r2SCAN+SOC run on Sr3Nb4O12 (space group Im-3), neutral strontium-on-niobium antisite, 38-site supercell finished: electronic DOS in a window of about ±0.4 eV centered on the Fermi energy = 0.083 states/eV per atom
HSE06 run on NbMo7 (space group P4/mmm), titanium at the molybdenum position (site 1 of 4), substitution level 1/28 finished: electronic DOS in a window of about ±0.4 eV centered on the Fermi energy = 0.394 states/eV per atom
revTPSS run on Sc3CoGa3Ge2 (space group P31m), copper at the germanium position, substitution level 1/6 finished: electronic DOS in a window of about ±0.4 eV centered on the Fermi energy = 0.353 states/eV per atom
WC run on ordered YGa1.5Al1.5 (space group Pmmm), neutral aluminum-on-yttrium antisite, 32-site supercell finished: electronic DOS in a window of about ±0.4 eV centered on the Fermi energy = 0.392 states/eV per atom
v2-sregTM run on cubic perovskite BaNbO3 (space group Pm-3m), tantalum at the niobium position, substitution level 1/8 (remark: doubtful: the k-mesh, or the interpolation on it, may be too coarse) finished: electronic DOS in a window of about ±0.4 eV centered on the Fermi energy = 0.287 states/eV per atom
HISS run on Ti9NbZn2 (space group P4/mmm) finished: electronic DOS in a window of about ±0.4 eV centered on the Fermi energy = 0.771 states/eV per atom
HSE06 run on CaPtPdGa2 (space group I-4m2), aluminum at the gallium position, substitution level 1/10 finished: electronic DOS in a window of about ±0.4 eV centered on the Fermi energy = 0.413 states/eV per atom
r2SCAN run on Au5AgGa (space group P4/mmm) finished: electronic DOS in a window of about ±0.4 eV centered on the Fermi energy = 0.280 states/eV per atom
r2SCAN+D3(BJ)-ATM run on YNb2Pd9 (space group I4/mmm) finished: electronic DOS in a window of about ±0.4 eV centered on the Fermi energy = 0.409 states/eV per atom
PBEsol run on Ba2Sb2O7 (space group Cmcm) finished: electronic DOS in a window of about ±0.4 eV centered on the Fermi energy = 0.304 states/eV per atom
PBEsol run on TaIrSi (space group Pnma), molybdenum at the tantalum position, substitution level 1/8 finished: electronic DOS in a window of about ±0.4 eV centered on the Fermi energy = 0.376 states/eV per atom
HSE06 run on YTa2N4 (space group Cmcm), boron at the nitrogen position (next to 3 Ta and 2 Y), substitution level 1/24 finished: electronic DOS in a window of about ±0.4 eV centered on the Fermi energy = 0.019 states/eV per atom